formula, system, theory, remark, result
"Si0.75Ge0.25(001) 2×1 surface with spectator H adatoms away from the reaction site, its in-plane lattice fixed to that of Si (−1.0% strain)", "reaction Si2H6(g) → SiH3* + SiH3* (dissociative adsorption) at the two atoms of one dimer (bare Si and bare Si), slab model with a 2.36 nm² lateral cell", ωB97M-V//r2SCAN+rVV10, r2SCAN+rVV10 missed its lab check on barriers; one random arrangement of the alloy, forward reaction barrier from the adsorbed state 0.77 eV; transition-state energy relative to the separated reactants 0.19 eV; activation energy of the reverse reaction 2.98 eV; effective energy barrier (largest climb from any state to any later state on the path) 0.77 eV
adsorbate-free Si(001)-(2×1) with one P atom immediately below the reaction site, "reaction Si2H6(g) → Si2H5* + H* (dissociative adsorption) at the two atoms of one dimer (bare Si and bare Si), slab model with a 2.36 nm² lateral cell", rev-vdW-DF2//r2SCAN+rVV10, r2SCAN+rVV10 missed its lab check on barriers, forward reaction barrier from the adsorbed state 0.48 eV; transition-state energy relative to the separated reactants -0.07 eV; activation energy of the reverse reaction 2.15 eV; effective energy barrier (largest climb from any state to any later state on the path) 0.48 eV
hydroxylated α-quartz SiO2(0001) (9.7 geminal silanols/nm²), "etch step (*O)2SiF2 + SF4(g) → (*O)SiF3 + *OSF3 (SF4 breaking the Si-O back bond), simulation box with 1.44 nm² in-plane area", r2SCAN+rVV10, this method missed its lab check on barriers, ΔE‡ relative to the adsorbed reactants 2.21 eV; transition-state energy relative to the separated reactants 1.64 eV; reverse barrier height 0.32 eV
clean GaN(10-10) surface, "etch step PF3(g) → F (on 1 Ga) + PF2 (on 1 Ga and 1 N) (PF3 breaking its P-F bond), simulation box with 0.99 nm² in-plane area", rev-vdW-DF2//r2SCAN+rVV10, not checked against measurements; the path starts from an adduct; the saddle covers only a later part of the step, "ΔE‡ relative to the adsorbed reactants 0.04 eV; transition-state energy relative to the separated reactants -0.45 eV; overall reaction barrier, taken as the greatest climb from any state to one after it 0.04 eV"
clean tungsten (110) surface, "reaction MoO2Cl2 → MoCl* + O* + O* + Cl* (in which further bonds part too), 1.13 nm² of surface per supercell", optB88-vdW//r2SCAN+rVV10, r2SCAN+rVV10 missed its lab check on barriers; a higher saddle may lie on the way; a lower path may exist; other bonds change too; the adsorbed molecule has a nearly broken bond, transition-state energy relative to the adsorbed state 0.26 eV
"amorphous Si3N4, surface groups: 4.3 NH2/nm² + 4.3 NH/nm²", "reaction N-H* + RuCpEt(CO)2 → N-RuEt(CO)2* + CpH (RuCpEt(CO)2 = dicarbonyl(cyclopentadienyl)(ethyl)ruthenium), 1.16 nm² of surface per supercell", optB88-vdW//r2SCAN+rVV10, r2SCAN+rVV10 missed its lab check on barriers; a higher saddle may lie on the way; its edge-sharing tetrahedra may be unusually reactive; one patch of a glass that a learned potential made; the slab has a lower form, transition-state energy relative to the adsorbed state 1.55 eV; transition-state energy relative to the separated reactants 0.62 eV
hydroxylated monoclinic ZrO2(-111) with 4.5 bridging OH nm⁻², "reaction EtOH → OEt* + H* (by O-H scission; EtOH = ethanol), 1.33 nm² of surface per supercell", ωB97M-V//r2SCAN+rVV10, r2SCAN+rVV10 missed its lab check on barriers; a lower path may exist; includes a rearrangement of the surface, transition-state energy relative to the adsorbed state 0.58 eV
OSG (SiCOH) with one methyl group per Si atom (modeled as Si22C22O33H66), "reaction Si-CH3 + H2 → Si-H + CH4 of one molecule with one Si-CH3 bond, reaction at the bond whose TS lies lowest of those examined", r2SCAN on r2SCAN+rVV10 geometries, "barely checked against measurements; the glass is a bond-switching model; probably about 0.2 eV too low, to judge by coupled cluster on molecules", activation barrier ΔE‡ referenced to the molecule's most stable precursor state at the bond 2.85 eV
H-covered GaP(001)-2×2, "reaction InCH3(g) + H* → InH(CH3)* (insertion in a surface bond) at a surface P atom, one H on each dimer, 1.18 nm² cell", RPBE//r2SCAN+rVV10, not checked against measurements, forward reaction barrier from the adsorbed state 0.30 eV; transition-state energy relative to the separated reactants 0.45 eV; activation energy of the reverse reaction 0.95 eV; effective energy barrier (largest climb from any state to any later state on the path) 0.45 eV
Si0.5Ge0.5(100)-(2×1):H (1 H per dimer atom), "reaction Si-H* + SiH3Me → Si-SiH2Me* + H2 (SiH3Me = methylsilane), 1.22 nm² of surface per supercell", optB88-vdW//r2SCAN+rVV10, r2SCAN+rVV10 missed its lab check on barriers; one random arrangement of the alloy; other bonds change too, transition-state energy relative to the adsorbed state 2.08 eV; transition-state energy relative to the separated reactants 1.74 eV
otherwise hydrogen-terminated silicon (001)-(2×1) with one antimony atom in the nearest equivalent top site not bonded to the reaction site, "reaction Cl* + H* → HCl(g) (recombinative desorption) at neighbouring atoms of two dimers in one row (Si-Cl and Si-H), no H bonded to Sb, surface unit cell of 2.36 nm²", r2SCAN+rVV10, this method missed its lab check on barriers, "activation energy barrier (E_a) 2.99 eV; activation energy of the reverse reaction starting from the adsorbed products 0.00 eV; overall reaction barrier, maximum energy rise from any state to a subsequent state, including product desorption 3.17 eV"
"otherwise uncovered Si(001)-2×1 surface, one C atom buried just below the reacting site", "reaction GeH3* → GeH2* + H* (decomposition of an adsorbed fragment; the group's H moves to a surface Si atom that is three or more bonds from its site, and its Ge atom bonds to a surface Si atom that is two bonds from its site) at the two atoms of one dimer (Si-GeH3 and Si-H), slab model with a 2.36 nm² lateral cell", HSE06-D3(BJ)//r2SCAN+rVV10, r2SCAN+rVV10 missed its lab check on barriers; other bonds change too, activation energy barrier (E_a) 0.70 eV; activation energy of the reverse reaction 2.29 eV
"Si(100)-(2×1), with one H on each dimer atom", "etch step H2O2(g) → H2O (near the surface, with no covalent bond to it) + O (on the site's own Si and its neighbour Si), with the surface's Si-Si parted (the first reaction of H2O2 near the Si-Si back bond of (*O)(*Si)(*SiH)SiH; O inserted in one of its back bonds), 1.18 nm² cell", HSE06-D3(BJ)//r2SCAN+rVV10 with a ωB97M-V cluster correction, r2SCAN+rVV10 missed its lab check on barriers; another bond may react more easily, intrinsic barrier from the adsorbed state 1.15 eV; transition-state energy relative to the separated reactants 0.82 eV; activation energy of the reverse reaction 6.75 eV; overall activation barrier (maximum energy increase from any state to a subsequent one) 1.15 eV
clean amorphous InGaZnO4 surface, "reaction AlCl3 → AlCl2* + Cl* (dissociative adsorption), simulation box cross-sectional area: 1.16 nm2", HSE06-D3(BJ)//r2SCAN+rVV10, r2SCAN+rVV10 missed its lab check on barriers; one patch of a glass that a learned potential made, barrier height ΔE‡ referenced to the adsorbed reactant state 0.01 eV; transition-state energy relative to the separated reactants -3.95 eV; activation barrier for the reverse reaction 0.27 eV; overall E_a (max. rise from any state to a later state) 0.01 eV
amorphous HfO2 surface bearing 6.7 OH groups per nm², "reaction OH* + FC6H4NH2 → C6H5FN* + H2O, 1.19 nm² of surface per supercell", r2SCAN+rVV10, this method missed its lab check on barriers; a lower path may exist; one patch of a glass that a learned potential made, transition-state energy relative to the adsorbed state 1.06 eV; transition-state energy relative to the separated reactants -0.36 eV
clean TiN(100), "reaction Si(nBu)(OH)3 → Si(nBu)(OH)2* + OH* (Si(nBu)(OH)3 = butyltrihydroxysilane), 1.16 nm² of surface per supercell", RPBE//r2SCAN+rVV10, r2SCAN+rVV10 missed its lab check on barriers, transition-state energy relative to the adsorbed state 0.67 eV; transition-state energy relative to the separated reactants 0.89 eV
InF3(01-12) surface, "ligand transfer F* + SiCl4 → Cl* + SiFCl3, which hands Cl to a top In atom (originally bonded to 6 F), periodic surface cell, 1.17 nm² in area", rev-vdW-DF2//r2SCAN+rVV10, r2SCAN+rVV10 missed its lab check on barriers, "intrinsic barrier from the adsorbed state 0.34 eV; transition-state energy relative to the separated reactants 0.00 eV; E_a,rev (from the adsorbed products) 0.91 eV; overall activation energy with desorption included, taken as the largest climb from any state to a later one 0.34 eV"
bare GaAs (001) face with the α variant of the centered 4×4 reconstruction, "reaction SiH4(g) → SiH3* + H* (dissociative adsorption; SiH3 goes to the As atom and H to the Ga atom) at the two atoms of one dimer (bare Ga and bare As), central dimer of the block, 1.28 nm² surface cell", RPBE//r2SCAN+rVV10, r2SCAN+rVV10 missed its lab check on barriers, forward reaction barrier from the adsorbed state 1.06 eV; transition-state energy relative to the separated reactants 1.19 eV; activation energy of the reverse reaction 1.10 eV; effective energy barrier (largest climb from any state to any later state on the path) 1.19 eV
amorphous Al2O3 with 7.2 OH per nm², "reaction O-H* + Ru(cymene)(chd) → O-Ru(cymene)(chd·H)* (Ru(cymene)(chd) = (1,3-cyclohexadiene)(p-cymene)ruthenium), 1.11 nm² cell", ωB97M-V//r2SCAN+rVV10, r2SCAN+rVV10 missed its lab check on barriers; a lower path may exist; crowded by its periodic images; includes a surface proton's move; one patch of a glass that a learned potential made; the saddle may be that of another motion; the slab has a lower form, transition-state energy relative to the adsorbed state 0.98 eV
"H-covered GaN(0001), with one Mg atom in the nearest like top site that isn't bonded to the site", "reaction H* + H* → H2(g) (recombinative desorption) at two neighbouring top atoms (Ga-H and Ga-H), θ(H) = 3/4, in-plane cell area 1.05 nm²", r2SCAN+rVV10, this method missed its lab check on barriers; a higher saddle may lie on the way; other bonds change too; the saddle covers only a later part of the step; the surface rearranged as it relaxed, activation energy barrier (E_a) 0.87 eV; activation energy of the reverse reaction starting from the adsorbed products 0.80 eV
"(0001) surface of wurtzite CoO bearing 5.7 bridging OH groups per square nanometre, representing cobalt native oxide", "reaction MoO2Cl2 → MoO2Cl* + Cl*, 1.40 nm² of surface per supercell", r2SCAN+rVV10, this method missed its lab check on barriers; includes a rearrangement of the surface; other bonds change too, transition-state energy relative to the adsorbed state 0.61 eV
otherwise clean AlN(10-10), "reaction NH3(g) + H* → NH2* + H2(g) (exchange with a surface group; the molecule's H atom bonds to the surface group's H atom, and the rest of the molecule stays on the surface) at a surface Al atom, 1.23 nm² cell", ωB97M-V//r2SCAN+rVV10, not checked against measurements; a higher saddle may lie on the way; the barrier may be largely the molecule's release from another site; the saddle covers only a later part of the step; the saddle may be that of another motion, "forward reaction barrier from the adsorbed state 1.04 eV; transition-state energy relative to the separated reactants -1.01 eV; activation energy of the reverse reaction starting from the adsorbed products 0.03 eV; overall reaction barrier, maximum energy rise from any state to a subsequent state, including product desorption 1.29 eV"
H-covered InP(001)-2×2, "reaction InCH3(g) + H* → InH(CH3)* (insertion in a surface bond) at a surface P atom, each dimer carrying one hydrogen atom, supercell area 1.39 nm²", r2SCAN+rVV10, not checked against measurements; a lower path may exist, forward reaction barrier from the adsorbed state 0.74 eV; transition-state energy relative to the separated reactants -0.14 eV; activation energy of the reverse reaction 1.19 eV
a-SiOCN containing 11 at.% H (Si40O40N18C10H14 cell), "reaction Si-O + HF → Si-F + H-O of one molecule with one Si-O bond, reaction at the bond whose TS lies lowest of those examined", r2SCAN on r2SCAN+rVV10 geometries, "barely checked against measurements; the glass is a bond-switching model; probably about 0.2 eV too low, to judge by coupled cluster on molecules", activation barrier ΔE‡ referenced to the molecule's most stable precursor state at the bond 0.74 eV
adsorbate-free Mo(110), "reaction NMe2* → MeN=CH2* + H* (ligand's decomposition on a metal; following HNMe2 → NMe2* + H), slab model with a 1.12 nm² lateral cell", RPBE//r2SCAN+rVV10, -, activation energy barrier (E_a) 0.66 eV; activation energy of the reverse reaction 0.93 eV
clean (11-20) face of InN, "reaction Mg (adatom) + In (top layer) → Mg (top layer) + In (adatom) (an adatom's exchange into the top layer), slab model with a 1.40 nm² lateral cell", HSE06-D3(BJ)//r2SCAN+rVV10, not checked against measurements, activation energy barrier (E_a) 0.60 eV; activation energy of the reverse reaction 1.78 eV
hydrogenated amorphous silicon carbonitride (SiCN:H) with 39% H (modelled as Si36N22C28H54), "reaction Si-C + HBr → Si-Br + H-C of one molecule with one Si-C bond, at the bond with the lowest transition state found", rev-vdW-DF2 on r2SCAN+rVV10 geometries, "barely checked against measurements; the glass is a bond-switching model; probably about 0.2 eV too low, to judge by coupled cluster on molecules; the molecule may have easier ways to react", activation barrier ΔE‡ referenced to the molecule's most stable precursor state at the bond 0.34 eV
bare NiAl(110), "etch step HBr(g) → Br (on 1 Al and 2 Ni) + H (on 1 Al and 1 Ni) (HBr breaking its H-Br bond), 0.92 nm² cell", r2SCAN+rVV10, not checked against measurements, intrinsic barrier from the adsorbed state 0.05 eV; transition-state energy relative to the separated reactants -0.24 eV; activation energy of the reverse reaction 1.41 eV
amorphous TiO2 with 4.1 OH per nm², "reaction OH* + aniline → NHPh* + H2O, 1.46 nm² cell", ωB97M-V//r2SCAN+rVV10, r2SCAN+rVV10 missed its lab check on barriers; one patch of a glass that a learned potential made, transition-state energy relative to the adsorbed state 1.28 eV; transition-state energy relative to the separated reactants -0.09 eV
YF3(010) surface, "ligand transfer F* + SiCl2(CH3)2 → Cl* + SiFCl(CH3)2, which hands Cl to a top Y atom (originally bonded to 8 F), periodic surface cell, 1.66 nm² in area", ωB97M-V//r2SCAN+rVV10, r2SCAN+rVV10 missed its lab check on barriers; a higher saddle may lie on the way; the saddle covers only a later part of the step, "intrinsic barrier from the adsorbed state 0.57 eV; transition-state energy relative to the separated reactants -0.05 eV; overall activation energy with desorption included, taken as the largest climb from any state to a later one 0.77 eV"
amorphous Si2N2O network, "reaction Si-O + NH3 → Si-NH2 + H-O of one molecule with one Si-O bond, single typical site: bond length 1.61 Å, Si under attack with 3 O and 1 N neighbors, departing O with 2 Si neighbors and a bond angle of 122°", PBE0-D3(BJ) on r2SCAN+rVV10 geometries, "barely checked against measurements; a learned potential made the glass; other bonds change too; probably about 0.2 eV too low, to judge by coupled cluster on molecules; includes the molecule's move from another atom, where it may react more easily; the attacked bond doesn't fully break", activation barrier ΔE‡ referenced to the molecule's most stable precursor state at the bond 2.78 eV
"amorphous MoO3 with 4.1 OH per nm² (a model of molybdenum's native oxide), carrying the product of Mo(CO)6 → Mo(CO)5* + CO", "reaction Mo(CO)5* + H2 → Mo(CO)5(H2) (which leaves the surface), 1.46 nm² of surface per supercell", rev-vdW-DF2//r2SCAN+rVV10, "not checked against measurements; from a constrained structure, not a true saddle; one patch of a glass that a learned potential made; the precursor's own reaction is doubtful", transition-state energy relative to the adsorbed state 0.66 eV; transition-state energy relative to the separated reactants 0.54 eV